An ultrathin sheet of InTeI (P2₁/c) (1 layer) was studied in r²SCAN+D3(BJ), where its hole conductivity effective mass (directional harmonic mean) equals 1.445 m_e. Within GGA-PBEsol, a SrMgO₂(001) slab (Pnma) (16.3 Å film) is found to have a conduction band minimum below the vacuum level of 2.7 eV. Within PBE+D3(BJ), CsTeO₄ (I4₁/amd) is found to have a DOS near EF (about ±0.4 eV) of 0.838 states/eV per atom. C on the N site in ordered Ta₀.₅Nb₀.₅N (P6̄) (1 in 18) was studied in rev-vdW-DF2 (remark: doubtful: it includes the strain energy of another functional's geometry), where its substitution energy E_sub equals 1.7 eV. Within PW91, a MgZnNF(112̄0) slab (P6̄m2) (7.0 Å film) (remark: doubtful: it includes the strain energy of another functional's geometry) is found to have a surface energy per unit area of 0.6 J/m^2. an ordered Mg₀.₅Zn₀.₅O(110) slab (P4/mmm) (8.4 Å film) was studied in LDA, where its surface energy per unit area equals 1.0 J/m^2. I on the Te site (next to 2 Ag and 4 Sc) in NaAgSc₂Te₄ (P4/mmm) (1 in 16) was studied in AM05, where its DOS near EF (about ±0.4 eV) equals 0.312 states/eV per atom. A neutral Si vacancy (site 6 of 10) in SnPbSi10Ge12 (P1) (24-atom cell, from the pure elements) was studied in MACE-MPA-0 (machine-learned potential), where its E_f equals 1.5 eV. ordered In₀.₅Ga₀.₅Se (R3m) was studied in HSE06@PBE, where its calculated E_gap equals 1.0 eV. Within vdW-DF, a neutral Ge-on-Si antisite (next to 5 Si and 5 W) in W3Ge2Si4 (Fmm2) (27-atom cell) is found to have a DOS near EF (about ±0.4 eV) of 0.185 states/eV per atom. Within GGA-PBEsol, a (110)-oriented surface of cubic diamond (C) (7.5 Å film, hydrogen-capped) is found to have an excess energy per unit surface area vs. the bulk and free H₂ molecules of -0.794 J/m^2. an InBi(100) slab (P4/nmm) (9.9 Å film) was studied in GGA-PBEsol (remark: doubtful: it includes the strain energy of another functional's geometry), where its surface energy per unit area equals 0.5 J/m^2. Within r²SCANh, a Pb₃STe₂(100) slab (I4/mmm) (6.7 Å film) is found to have a calculated E_gap of 0.0 eV. NaSc3HgSb2As2 (Cmm2) was studied in PET-OMat-S (machine-learned potential), where its Hill-averaged shear modulus GH equals 10.64 GPa, its Young's modulus (Voigt–Reuss–Hill average) equals 29.33 GPa, its max. Γ phonon freq. (computed cell) equals 273.6 cm⁻¹ and its formation energy referenced to the P4̄3m phases of NaSc₃HgSb₄ and NaSc₃HgAs₄ equals -2.373 meV atom⁻¹. Within PBE+D3(BJ), an ultrathin sheet of TaTe₂ (P6₃mc) (1 layer) is found to have a mean NN distance of 2.799 angstrom, an out-of-plane distance between the outermost atoms of 3.680 angstrom and a unit cell dimension a of 3.653 angstrom. Within HSE06@PBE, a SiO₂(100) slab (I4₁/amd) (3.5 Å film) is found to have an ionization potential (IP) of 9.5 eV. Experimentally, SiO2 (amorphous) has an ionisation energy of 9.4 eV.